WMoO6 in Pc by r2SCAN => optical dielectric constant 5.54
Au3NbTe4 in Fmm2 by r2SCAN => net magnetic moment μ 0.00 μB per atom
MgZn2-type Na2K by r2SCAN => net magnetic moment μ 0.00 μB per atom
Rb2Al2O7B2 in P-31c by r2SCAN => theoretical smallest direct band-gap energy E_g,dir 5.15 eV
RbScS2O8 in C2/m by r2SCAN+rVV10 => heat of formation -2.26 eV atom⁻¹
Zn2MgY2 in Cmmm by PBE => theoretical band gap 0.00 eV
Mg2Ga2N in P-3m1 by r2SCAN+rVV10, for the best-conducting or the mean polarisation => E_pl of the lowest plasmon mode (best-conducting or average polarization) 12.88 eV
cristobalite-type boron arsenate by r2SCAN => frequency of the highest optical mode at q = 0 neglecting LO–TO splitting 980 cm-1, frequency of the most intense Raman mode in the 120–400 cm⁻¹ range 216 cm-1, differential Raman cross-section per unit volume of the most intense peak between 120 and 400 cm⁻¹ 36.0 10⁻⁹ per cm and steradian, total Raman scattering efficiency in the 120–400 cm⁻¹ range (excluding LO modes) 49.8 10⁻⁹ per cm and steradian, Raman area ratio A_peak/A_total (strongest peak within 120–400 cm⁻¹ over full spectrum) 8 %
Tl3SbS4 in P-1 by r2SCAN+rVV10 => net magnetic moment μ 0.00 μB per atom
lithium metaborate in P41212 by r2SCAN => crystal density 2.85 g/cc, formation energy ΔE_cp relative to the most competing phases 19 meV/atom, cohesive energy per atom 5.91 eV atom⁻¹ [observed: LiBO2 (phase not stated): density 2.18 g/cm³ (298 K, monoclinic)]
delafossite silver ferrite in R-3m by r2SCAN+rVV10 => crystal density 6.65 g/cc, formation energy ΔE_cp relative to the most competing phases 1 meV/atom, cohesive energy per atom 4.59 eV atom⁻¹ [observed: density 6.39 g/cm³ (delafossite, single crystal, Berman balance in toluene)]
Cs2PbI2Br2 in I4/mmm by r2SCAN+rVV10 => energy separation between the highest and second-highest valence bands at the VBM k-point 0.84 eV, smallest splitting between the lowest and next conduction bands near the conduction band minimum 0.00 eV, minimum splitting between the top two valence bands near the VBM 0.75 eV, energy separation between the CBM and the opposite-spin conduction band edge 0.00 eV, energy separation between the VBM and the opposite-spin valence band edge 0.00 eV
Ti3CdN2 in P63/mmc by r2SCAN => heat of formation -1.38 eV atom⁻¹
GaInCu2O4 in R-3m, temperature: 300 by self-consistent phonons (a learned potential corrected by r2SCAN, on DFT's structure as the potential relaxed it when warm) => lowest static phonon frequency in the supercell at 300 K (SCPH, r2SCAN-corrected potential) 26 cm-1, lowest cell-doubling ω_static (SCPH, 300 K, r2SCAN-corrected MLP) 26 cm-1, static-limit frequency of the softest q = 0 optical phonon at 300 K from SCPH with a machine-learned force field corrected to r²SCAN 42 cm-1, static frequency of the softest zone-centre optic mode, when that mode is polar, from SCPH at 300 K using an r²SCAN-corrected interatomic potential 42 cm-1, σ^A (300 K, SCPH, r²SCAN-corrected ML potential) 0.23, SCPH volume V at T = 300 K with an interatomic potential corrected to the r2SCAN level 12.38 Å^3/atom
Cd2BaP2 in P-3m1 by r2SCAN+rVV10 => average electron effective mass 0.19 m₀
MgTa2(BO3)4 in P-1 by r2SCAN => average volume per atom 10.4 Å^3/atom
P2O3S2 in Pnn2 by r2SCAN+rVV10 => crystal density 2.24 g/cc, formation energy ΔE_cp relative to the most competing phases 8 meV/atom, cohesive energy per atom 4.49 eV atom⁻¹
In3TlTe2 in P3m1 by linear response in PBEsol => electron-phonon coupling strength 0.68
Mo6NaSe8 in R-3 by r2SCAN => crystal density 6.36 g/cc, formation energy ΔE_cp relative to the most competing phases 20 meV/atom, cohesive energy per atom 4.38 eV atom⁻¹, DOS at E_F 0.59 per eV per atom
MnOs in Pm-3m by r2SCAN => bulk modulus 260 GPa, modulus of rigidity 140 GPa, modulus of elasticity 355 GPa
InLaI4 in C2/m by r2SCAN+rVV10 => theoretical band gap 1.70 eV
NiZrSi3 in Cmmm by r2SCAN => minimum over directions of the r2SCAN phonon-limited resistivity ρ at 300 K 27.65 μΩ·cm, maximum-to-minimum directional resistivity ratio from the r²SCAN functional 2.94, ρ_ph(77 K) from Ziman's formula with r2SCAN 4.66 μΩ·cm, r2SCAN relative temperature coefficient of the electron-phonon resistivity, d(ln ρ)/dT, at 300 K 0.382 % per K, τ_Drude (300 K, r2SCAN) 12.9 fs, Drude plasma frequency calculated with r2SCAN 3.27 eV
Sn2CuLi2 in I41/amd by r2SCAN => minimum over directions of the r2SCAN phonon-limited resistivity ρ at 300 K 11.45 μΩ·cm
Ir2MgLi in Imm2 by r2SCAN with spin-orbit coupling => average band spin splitting at the Fermi energy calculated with r2SCAN 37 meV